1. the (32-51) twin boundary in hcp Zr: r2SCAN (remark: this method missed its lab check) interfacial energy of the grain boundary 0.635 J m-2, excess volume per unit area 0.07 angstrom